DFT results

Crystal  Space group  Theory  DD-r²SCANH E$_g$(min. direct) − E$_g$(fundamental) [eV]
FLuMoO$_4$  No. 14  DD-r2SCANH with spin-orbit coupling  0.13
B$_2$O$_6$SrZr  No. 167  DD-r2SCANH with spin-orbit coupling  0.00
zinc titanium nitride  No. 26  DD-r2SCANH with spin-orbit coupling  0.43
Lu$_2$O$_7$Zr$_2$  No. 38  DD-r2SCANH with spin-orbit coupling  0.02
FLuO$_3$Zr  No. 4  DD-r2SCANH with spin-orbit coupling  0.13
Ca2SiO4  Pc  DD-r2SCANH  0.00
calcium metaborate  No. 4  DD-r2SCANH  0.06
AsO$_5$V  No. 9  DD-r2SCANH with spin-orbit coupling  0.00